First-principles data

At the SCAN+rVV10 level, YNaGe2S4 (P2/m) shows a directional harmonic mean hole mass ⟨1/mh*⟩⁻¹ of 0.481 m0.
At the DFT-PBEsol level, MnAs2O6 (P-31m) (spins 120° spiral) shows a net spin moment of 0.0 μ_B/atom.
According to DFT-HSE06, Au2ScInS4 (P2221) has a calculated lowest direct band-gap energy E_dir of 2.175 eV.
At the DFT-PBEsol level, PuRh3 (Pm-3m) (+3.6% biaxial strain in the (111) plane, other dimensions held) (remark: without LO-TO splitting) shows a top zone-centre optical mode of 152 cm-1.